LDA run on Sc2AgCu (P4mm) finished: lowest optical phonon at the zone centre (negative if imaginary) = 135.1 cm⁻¹
Tersoff (force field) run on SiGe (P21/m), -1% biaxial strain in the (001) plane finished: lowest optical phonon at the zone centre (negative if imaginary) = 126.0 cm⁻¹
PBEsol run on NbSiP (P4/nmm) finished: lowest optical phonon at the zone centre (negative if imaginary) = 107.9 cm⁻¹
PET-OMat-S (machine-learned potential) run on YTe2I2, two-dimensional crystal finished: lowest optical phonon at the zone centre (negative if imaginary) = 19.51 cm⁻¹
PBEsol run on InGa3As4 (Amm2) finished: lowest optical phonon at the zone centre (negative if imaginary) = 43.05 cm⁻¹
PET-OMat-S (machine-learned potential) run on Ir2PtNiAl4 (Pm) finished: lowest optical phonon at the zone centre (negative if imaginary) = 77.48 cm⁻¹
PET-OMat-S (machine-learned potential) run on CsCl-type SiRu (Pm-3m), -0.8% biaxial strain in the (001) plane finished: lowest optical phonon at the zone centre (negative if imaginary) = 240.0 cm⁻¹
PBEsol run on PdCo3 (Pm-3m), on the lattice of PdCu3 finished: lowest optical phonon at the zone centre (negative if imaginary) = 69.96 cm⁻¹
rVV10 run on ScBN2 (P-6m2) finished: lowest optical phonon at the zone centre (negative if imaginary) = -426.5 cm⁻¹
SevenNet-l3i5 (machine-learned potential) run on ScVNi2 (P4/mmm) finished: lowest optical phonon at the zone centre (negative if imaginary) = 149.7 cm⁻¹
SevenNet-0 (machine-learned potential) run on InGaSb2 (P3m1), -1% isotropic strain within the (0001) plane finished: lowest optical phonon at the zone centre (negative if imaginary) = 40.76 cm⁻¹
PET-OMAD-S (machine-learned potential) run on magnesium bismuthide (Pn-3m) finished: lowest optical phonon at the zone centre (negative if imaginary) = -42.03 cm⁻¹
r2SCAN run on germanium carbide (P3m1), -1.5% isotropic strain within the (0001) plane finished: lowest optical phonon at the zone centre (negative if imaginary) = 59.23 cm⁻¹, mean electronic relative permittivity = 7.447, long-wavelength refractive index (mean over directions) = 2.729, birefringence (extraordinary less ordinary index) = 0.082
PBEsol run on BTO (Amm2), (001) in-plane biaxial strain of -2.4%, no out-of-plane cell relaxation finished: lowest optical phonon at the zone centre (negative if imaginary) = 180.7 cm⁻¹, mean electronic relative permittivity = 6.249, long-wavelength refractive index (mean over directions) = 2.500 [observed: unstrained BaTiO3 (P4mm): electronic permittivity 5.76 (approximate, square of visible refractive index 2.4); unstrained BaTiO3 (orthorhombic, Amm2): refractive index 2.395 (at 589 nm, least principal value)]
PBEsol run on half-Heusler yttrium platinum bismuthide finished: lowest optical phonon at the zone centre (negative if imaginary) = 116.4 cm⁻¹
MACE-MPA-0 (machine-learned potential) run on LaTiAl2O6 (Imm2) finished: lowest optical phonon at the zone centre (negative if imaginary) = -142.7 cm⁻¹
r2SCAN run on GeSnO4 (P6_3mc) finished: lowest optical phonon at the zone centre (negative if imaginary) = -134.8 cm⁻¹, mean electronic relative permittivity = 2.323, long-wavelength refractive index (mean over directions) = 1.524, birefringence (extraordinary less ordinary index) = 0.000
SevenNet-l3i5 (machine-learned potential) run on In2AsSb (P3m1), +2% isotropic strain within the (0001) plane finished: lowest optical phonon at the zone centre (negative if imaginary) = 40.27 cm⁻¹
PBE run on tetragonal yttrium oxychloride (P4/nmm) finished: lowest optical phonon at the zone centre (negative if imaginary) = 83.37 cm⁻¹, mean electronic relative permittivity = 4.257, long-wavelength refractive index (mean over directions) = 2.063, birefringence (extraordinary less ordinary index) = -0.073
MACE-MPA-0 (machine-learned potential) run on SnGeS2 (R-3m) finished: lowest optical phonon at the zone centre (negative if imaginary) = -56.00 cm⁻¹
MACE-MPA-0 (machine-learned potential) run on W2MoO9 (P4/mmm) finished: lowest optical phonon at the zone centre (negative if imaginary) = -222.9 cm⁻¹
PBEsol run on Ag2MnSi (Fm-3m) finished: lowest optical phonon at the zone centre (negative if imaginary) = 117.9 cm⁻¹
SevenNet-0 (machine-learned potential) run on Pb2SnNb3O9 (P-3m1) finished: lowest optical phonon at the zone centre (negative if imaginary) = -95.72 cm⁻¹
PET-MAD-S 1.6 (machine-learned potential) run on Mg3GaC (Pm-3m) finished: lowest optical phonon at the zone centre (negative if imaginary) = 126.3 cm⁻¹
PBEsol run on monoclinic soda ash, uniaxially strained by +2% along [001] finished: lowest optical phonon at the zone centre (negative if imaginary) = -72.97 cm⁻¹, mean electronic relative permittivity = 2.366, long-wavelength refractive index (mean over directions) = 1.538 [observed: unstrained Na2CO3 (C2/m): refractive index 1.535 (powder)]
r²SCAN+rVV10 run on 2H graphite (carbon), +1% isotropic strain within the (0001) plane (remark: doubtful) finished: lowest optical phonon at the zone centre (negative if imaginary) = 39.21 cm⁻¹
PBEsol run on NaCl-type tin antimonide, +1.6% isotropic strain within the (001) plane finished: lowest optical phonon at the zone centre (negative if imaginary) = 60.31 cm⁻¹
vdW-DF-cx run on hafnium titanate (I-4m2) finished: lowest optical phonon at the zone centre (negative if imaginary) = -117.5 cm⁻¹
r2SCAN run on In2AlAs2Sb (P3m1), -2.4% biaxial strain in the (0001) plane finished: lowest optical phonon at the zone centre (negative if imaginary) = 33.54 cm⁻¹
PET-MAD-S 1.6 (machine-learned potential) run on CsRbPb2Cl6 (P4/mmm) finished: lowest optical phonon at the zone centre (negative if imaginary) = -32.78 cm⁻¹
RPBE run on molybdenum diselenide, two-dimensional crystal, -1% in-plane biaxial strain finished: lowest optical phonon at the zone centre (negative if imaginary) = 153.5 cm⁻¹
PET-OMat-S (machine-learned potential) run on NbVSi2 (Cmmm) finished: lowest optical phonon at the zone centre (negative if imaginary) = -102.9 cm⁻¹